DFT results

Crystal & Case & Theory & Bond length from Au to the ligand's carboxyl O [Å] & Bond length from Au to water [Å] \\
\hline
aqueous [Au(C3H3O4)(H2O)] & linear, singlet, ligand bound by 1 carboxyl O, protonated at carboxyl O; ligand, in any protonation state: malonate & B3LYP-D4/C-PCM with no outer waters & 2.032 & 2.084 \\